Compound, Space group, Case, Theory, Remark, Result
α-cristobalite SiO2(101) with 4.9 F per nm², -, "etch step (*O)3SiF + H(g) → (*O)2SiF• + *OH (H• breaking the Si-O back bond, from the O side), 1.63 nm² cell", r2SCAN+rVV10, this method missed its lab check on barriers; a lower path may exist; semilocal DFT tends to lower or remove radicals' barriers, E_act (adsorbed reactants → TS) 1.65 eV; energy of the transition state with respect to the infinitely separated reactants 1.57 eV; activation energy of the reverse reaction 0.60 eV; effective barrier (largest energy rise from an earlier to a later state along the pathway) 1.65 eV
HfO2, Pca21, "N on O's site next to Zr on Hf's site, charge +1, at a 3-fold site of O, C1 symmetry", HSE06 at r2SCAN's lattice, the structure may be metastable in r2SCAN, N-O bond distance at the defect site 1.502 Å
ruthenium (Ru), P6₃/mmc, "ordered Te-for-Ru substitution (1 per 16 Ru sites), Ru₁₅Te (P6̄m2), uncharged cell, stretched in the [0001] direction with all other strains free to relax", r2SCAN meta-GGA, "run without spin, though a magnetic state lies lower at the highest stress", volumetric strain at a tensile strain of 1% 0.5 %; volumetric strain at a tensile strain of 2.5% 1.3 %; volumetric strain at a tensile strain of 5% 2.8 %; volumetric strain at a tensile strain of 7.5% 4.4 %; volumetric strain at a tensile strain of 8.8% 5.2 %; volumetric strain at a tensile strain of 10% 6.1 %
gaseous Al(iBu)3, -, name: triisobutylaluminium (TIBA), G0W0@ωB97X-D3(BJ)//ωB97X-D3(BJ), not checked against measurements, "BE of occupied level 14 (levels counted from the highest, degeneracies grouped) 22.2 eV; BE of occupied level 15 (levels counted from the highest, degeneracies grouped) 25.1 eV"
"free-standing Hf₀.₅Zr₀.₅O₂ slab (parent phase: polar orthorhombic Pca21, orientation: (101), cation layers: 8)", -, "polar c axis, alternating Hf and Zr planes, 1×2 supercell, 3 F⁻ adsorbed on the positive surface and 3 O replaced by F on the negative surface per 74 Å² cell", PBEsol on r2SCAN+rVV10 geometries, not checked against measurements; includes the effect of the field from its faces' net charge; the bare film is only metastable, "reaction energy ΔEr of the bare film with HF, releasing H₂O, per pair of charges placed on the faces (negative if exothermic) -3.148 eV"
theta-aluminum oxide, -, "Mg-Mg pair (Mg_Al–Mg_Al), charge 0, spin 1, on the Al site with 6 O at a mean 1.93 Å and the Al site with 6 O at a mean 1.93 Å, about Ci symmetry, nucleus: O with 2 Al at 1.82 to 1.96 Å and 1 Mg at 2.13 Å, with the most spin, mean of 2 alike", HSE06 hybrid DFT, -, PAW-sphere p spin population of the atom 0.646 electrons
aluminum nitride (AlN), -, "Ti-Ca pair (Ti_Al–Ca_Al), lowest-energy configuration for each charge state", HSE06 hybrid DFT, its two charges lie on unlike sites or axes; not checked against measurements, (0/-1) charge transition level above the VBM 4.20 eV; ∂(ε(0/-1) − E_VBM)/∂P 18 meV/GPa; d[EC − ε(0/-1)]/dP 26 meV/GPa
otherwise unpassivated InN(112̄0) surface, -, "reaction OH* → O* + H* (decomposition of an adsorbed fragment; the group's H moves to a surface N atom that is three or more bonds from its site, and its O atom bonds to a surface In atom that is two bonds from its site) at two bonded surface atoms (In-OH and N-H), lateral cell area of 1.40 nm²", rev-vdW-DF2//r2SCAN+rVV10, r2SCAN+rVV10 missed its lab check on barriers; the reference surface relaxed to a lower form, activation energy 0.71 eV; reverse reaction barrier 0.22 eV
gaseous V(O)H, -, name: hydridooxovanadium, binary-encounter-Bethe (BEB) theory on G0W0 levels//ωB97X-D3(BJ), not checked against measurements, maximum of the total ionization cross section σ_ion(E) for electron collisions 6.41 Å²; electron energy E_max at peak ionization cross section 83 eV
tetragonal germania, -, "vacancy-Si pair (V_Ge–Si_Ge), charge -2, spin 1, about C1 symmetry, nucleus: O with 2 Ge at 1.90 to 1.91 Å, with the most spin", r2SCAN on HSE06 geometries, "the sign means little, as η is near 1", CQ(¹⁷O) -11.7 MHz
rhodium aluminide (RhAl), Pm3̄m, "S bound to the Al vacancy, S with 8 Rh and 5 Al neighbors", r2SCAN meta-GGA, -, d_min(S-Rh) 2.39 Å; d_min(S-Al) 2.65 Å; distance from S to the nearest ideal Al lattice site (vacant) 0.38 Å
gas-phase ligand exchange Cu(dmap)2 + AlH(CH3)2 → CuH(dmap) + Al(dmap)(CH3)2, -, dmap: 1-dimethylamino-2-propoxide, transition-state theory with Eckart tunneling on PBE0-D3(BJ)//ωB97X-D3(BJ), "not checked against measurements; in ωB97M-V at 300 °C it's limited by collisions, so only an upper bound; overstated, as the saddle lies below the reactants; the pair may be trapped as a complex", log₁₀[k∞(100 °C)/(cm³ molec⁻¹ s⁻¹)] -9.5; log₁₀[k∞(200 °C)/(cm³ molec⁻¹ s⁻¹)] -9.4; log₁₀[k∞(300 °C)/(cm³ molec⁻¹ s⁻¹)] -9.4; log₁₀[k∞(400 °C)/(cm³ molec⁻¹ s⁻¹)] -9.4
iron monoaluminide (FeAl), Pm3̄m, "tensile axis ∥ [100], all other σij = 0", RPBE, the same calculation in r2SCAN missed its lab check; in r2SCAN an instability sets in before the peak, "ideal tensile strength (ITS, first local maximum in true stress) 16.1 GPa"
reaction Ni(CH2CHCH)(Cp)* → Ni(Cp)* + CH2CHCH* on Al-terminated NiAl(100), -, -, harmonic transition-state theory on rev-vdW-DF2, this method missed its lab check on barriers; an earlier saddle may be higher, "decadic logarithm of the forward rate coefficient in s⁻¹ at 200 °C 11.6; decadic logarithm of the forward rate coefficient in s⁻¹ at 300 °C 11.9; decadic logarithm of the forward rate coefficient in s⁻¹ at 400 °C 12.2; common logarithm of the rate constant of the back reaction in s⁻¹ per site, at 300 °C and unit coverages 3.4"
silicon (Si), -, "O-N pair (Oᵢ–N_Si), M_tot = 1 μ_B at q = 0, M_tot = 0 μ_B at q = -1", DD-r2SCAN, -, mass-weighted lattice relaxation ΔQ between the 0 and -1 charge states 2.03 amu^½ Å; largest atomic displacement between the 0 and -1 charge states 0.27 Å
tetragonal (P42/nmc) ZrO2 with Sc on 6.25% of the cation sites and H on 3.12% of the anion sites, -, "stress-free, one quasi-random Zr30Sc2O62H2 cell", r2SCAN meta-GGA, the same calculation in r2SCAN+rVV10 missed its lab check, "average low-frequency dielectric constant at constant strain 51.3; lowest principal static κ at fixed strain 18.7; ε2^S (static, ε1^S ≤ ε2^S ≤ ε3^S, principal values) 65.5; largest eigenvalue of the static dielectric tensor at fixed strain 69.8"
InF3(01-12), -, "ligand transfer F* + SnCl4 → Cl* + SnFCl3, which hands Cl to a top In atom (originally bonded to 6 F), 1.17 nm² cell", r2SCAN+rVV10, -, ΔZPE of adsorption before reaction 0.05 eV; ZPE(separated products) − ZPE(separated reactants) 0.00 eV
InSb (F-43m) with Te replacing 3.12% of the Sb atoms (4.5×10²⁰ cm⁻³), -, "periodic neutral dopants, pristine r2SCAN+rVV10 cell", r2SCAN meta-GGA, not checked against measurements, "SOC-induced change in EF − E_CBM (undoped host, rigid-band approximation, same electron concentration) -0.122 eV"
interstitial H near the SiO₂/GaN(11̄00) interface, -, "0.1 Å into the amorphous SiO2 from interface 1, bonded to 1 N at charge +1, bonded to 1 N at charge -1, Fermi level at the VBM of GaN, against H2 molecules", r2SCAN meta-GGA, one site in one model; its depth differs with its charge; not checked against measurements, defect formation energy E_f for q = +1 -1.31 eV
monoclinic ZrO2, P21/c, "F on O's site next to Mg on Zr's site, charge 0, spin 1/2, on the O site with 3 Zr at a mean 2.09 Å, about C1 symmetry, nucleus: Zr with 7 O at 2.05 to 2.25 Å, 2.25 Å from the atom with the most spin", DD-PBE0 on HSE06 geometries, this charge is never the stable one, e²qQ/h (⁹¹Zr) -28.3 MHz; N↑ − N↓ in the atom's Voronoi cell -0.013 electrons
Ni substituting for Si at the coincidence interface of tetragonal WSi₂(110) with Ti-terminated TiN(111), -, "0.71 nm² of interface per solute atom, surface cell ratio 4:9, relative rotation 0.2°, residual TiN strain 1.2% / 0.4%", GGA-PBEsol, "the same calculation in r2SCAN missed its lab check; an idealized interface, with no sites tried inside the TiN; the conductor would break within itself first", "Δ(2γ_int) per solute atom in the Rice-Wang model, solute on the TiN fracture surface (negative = embrittling) 1.20 eV"
reaction Rh(EtCp)(chd)* → Rh(chd)* + (EtCp)* on Rh(111) precovered with 5.7 NH per nm², -, "1.57 nm² cell, chd: 1,3-cyclohexadiene", RPBE//rev-vdW-DF2, "DFT didn't follow the whole path; the reactant is unbound in this method, so this means little", activation energy from the adsorbed reactant 2.66 eV
hexagonal La₂O₃ with a bare (0001) surface, -, "O atom (in C5H7O2; bonded to C, and to 3 La of the surface) of reacted acetylacetone (enol) (split into C5H7O2 (on La) and H (on O)), adsorbed at a surface density of 0.83 × 10¹⁴ per cm²", r2SCAN ΔSCF on r2SCAN+rVV10 geometries, "not checked against measurements; other products may be lower; a little less sure, as it converged slowly", "O 1s binding energy minus that of O bonded to C in gaseous acetylacetone -1.07 eV; ΔEFS, final-state contribution to the O 1s BE shift relative to O bonded to C in gaseous acacH -1.45 eV"
third TS in the In-O bond-breaking reaction between HF₂⁻(aq) and the In₂O₃ model cluster In(OH)F(H₂O)-OIn(OH)₂(H₂O), -, "3 further explicit waters, etchant at 1 mol/L, a path on which the metal first binds the new group; at this point: In-O breaks", ωB97M-V/SMD//B3LYP-D4, -, In–O(leaving group) Wiberg bond index 0.05; intrinsic atomic orbital partial charge on the central indium atom 1.64 e; q_IAO(leaving O) -0.94 e